Simulation summary

* Ag2BeSiSe4 [I-4, #82], P incorporated on the Si sublattice: HSE06 hybrid DFT transition level ε(+1/0) measured from the VBM 1.61 eV, donor ionization energy (+1/0) 0.83 eV, acceptor ionization energy (0/-1) 1.85 eV, transition level ε(0/-1) measured down from the CBM 0.59 eV
* Cu2CdGeTe2S2 [C2, #5], F incorporated on the S sublattice: HSE06 hybrid DFT transition level ε(+1/-1) measured from the VBM 0.73 eV, transition level ε(+1/-1) measured down from the CBM 0.32 eV
* La2Si2O7 [C2/m], Mg on La's site: r2SCAN with HSE06 band edges (remark: further charges may be stable) acceptor ionization energy (0/-1) 1.64 eV, transition level ε(0/-1) measured down from the CBM 4.59 eV
* Sb3O4F [P2_1/c, #14], F-site vacancy: HSE06 hybrid DFT (remark: further charges may be stable) transition level ε(+1/-1) measured from the VBM 2.78 eV, transition level ε(+1/-1) measured down from the CBM 1.21 eV
* ordered Mg0.25Hg0.75Te [P-43m, #215], interstitial Hg: HSE06 hybrid DFT (remark: further charges may be stable) transition level ε(+2/+1) measured from the VBM 0.75 eV, transition level ε(+2/+1) measured down from the CBM 0.01 eV, transition level ε(+1/0) measured from the VBM 0.77 eV, donor ionization energy (+1/0) 0.00 eV
* monoclinic ZrO2, N incorporated on the O sublattice neighboring Nb incorporated on the Zr sublattice: HSE06 hybrid DFT (remark: N_O–Nb_Zr(+6) may not be converged; N_O–Nb_Zr(+5) may not be converged) transition level ε(+6/+5) measured from the VBM 0.97 eV, transition level ε(+6/+5) measured down from the CBM 4.24 eV
* NZP-type BaZr4(PO4)6, O-site vacancy, Wyckoff site 18f, x = -0.02, y = 0.18, z = 0.8: DD-RSH-CAM transition level ε(+2/0) measured from the VBM 4.56 eV, transition level ε(+2/0) measured down from the CBM 4.48 eV, acceptor ionization energy (0/-1) 7.30 eV, transition level ε(0/-1) measured down from the CBM 1.74 eV
* Sr2Zn2As3 [C2/m], C on As's site, site 4i at 0.11 0 0.96: HSE06 hybrid DFT acceptor ionization energy (0/-1) 0.02 eV, transition level ε(0/-1) measured down from the CBM 0.64 eV
* Zr3SiO8 [I-42m], interstitial H: r2SCAN with HSE06 band edges transition level ε(+1/-1) measured from the VBM 4.13 eV, transition level ε(+1/-1) measured down from the CBM 1.52 eV
* Li6NBr3 [Ibca, #73], C incorporated on the N sublattice, 8a (0, 0, 0): HSE06 hybrid DFT transition level ε(+1/0) measured from the VBM 1.22 eV, donor ionization energy (+1/0) 2.26 eV, acceptor ionization energy (0/-1) 2.57 eV, transition level ε(0/-1) measured down from the CBM 0.92 eV
* TeO2 [Fdd2, #43], H at an interstitial site: HSE06 hybrid DFT transition level ε(+1/-1) measured from the VBM 3.03 eV, transition level ε(+1/-1) measured down from the CBM 1.37 eV
* CaTi2O5 [Pbam], Ca vacancy: HSE06 hybrid DFT transition level ε(+2/0) measured from the VBM 1.55 eV, transition level ε(+2/0) measured down from the CBM 2.74 eV, transition level ε(0/-2) measured from the VBM 1.59 eV, transition level ε(0/-2) measured down from the CBM 2.70 eV
* rutile SnO2, Sn-site vacancy: HSE06 hybrid DFT transition level ε(+1/0) measured from the VBM 1.16 eV, donor ionization energy (+1/0) 1.68 eV, transition level ε(0/-3) measured from the VBM 2.23 eV, transition level ε(0/-3) measured down from the CBM 0.61 eV, transition level ε(-3/-4) measured from the VBM 2.47 eV, transition level ε(-3/-4) measured down from the CBM 0.37 eV
* AlN, Li incorporated on the Al sublattice neighboring Y incorporated on the Al sublattice: HSE06 hybrid DFT (remark: the host may rearrange around Li_Al–Y_Al(+1)) transition level ε(+1/-1) measured from the VBM 1.13 eV, transition level ε(+1/-1) measured down from the CBM 4.47 eV
* ordered In0.75Al0.25N [Cm, #8], H at an interstitial site: HSE06 hybrid DFT transition level ε(+1/0) measured from the VBM 1.40 eV, donor ionization energy (+1/0) 0.01 eV
* YMgAlSe4 [Imma, #74], Al-site vacancy: r2SCAN+rVV10 with HSE06 band edges (remark: further charges may be stable) transition level ε(+3/+2) measured from the VBM 0.07 eV, transition level ε(+3/+2) measured down from the CBM 1.33 eV, transition level ε(+2/+1) measured from the VBM 0.34 eV, transition level ε(+2/+1) measured down from the CBM 1.06 eV